Calculated properties

binary-encounter-Bethe (BEB) theory on G0W0 levels//ωB97X-D3(BJ) gives gaseous Si(NH2)2 (name: diamidosilicon) (remark: not checked against measurements) an electron-impact total ionization cross section (TICS) at 70 eV of 9.29 Å², an electron-impact total ionization cross section (TICS) at 100 eV of 8.87 Å², an electron-impact total ionization cross section (TICS) at 200 eV of 6.88 Å², an electron-impact total ionization cross section (TICS) at 500 eV of 3.97 Å² and an electron-impact total ionization cross section (TICS) at 1000 eV of 2.39 Å².